According to HSE, the strontium–copper complex (Sr(Hf)–Cu(i)) in baddeleyite-type hafnia (charge 0, spin 1/2, about C1 symmetry, nucleus: O with 1 Cu at 1.90 Å, 2 Hf at 2.11 to 2.12 Å and 1 Sr at 2.42 Å, 1.9 Å from the atom with the most spin) has an isotropic hyperfine parameter a for ¹⁷O of -29.7 MHz, an axial component of the ¹⁷O hyperfine tensor, (A∥ − A_iso)/2 of -16.4 MHz, an e²qQ/h for ¹⁷O of 4.68 MHz, an EFG asymmetry (Vxx − Vyy)/Vzz of 0.86, a Voronoi spin population of the atom of 0.091 electrons and a PAW-sphere s spin population of the atom of 0.004 electrons.
According to r²SCAN on HSE06 geometries, silver at the gallium position (AgGa) in β-gallium(III) oxide (charge -1, spin 1/2, on the Ga site with 6 O at a mean 2.00 Å, about C1 symmetry, nucleus: O with 2 Ga at 1.81 to 1.90 Å and 1 Ag at 2.15 Å, 2.15 Å from the atom with the most spin) (remark: in a test radical the isotropic part was over 25% off the all-electron value) has an isotropic hyperfine parameter a for ¹⁷O of -49.4 MHz and an axial component of the ¹⁷O hyperfine tensor, (A∥ − A_iso)/2 of -21.7 MHz.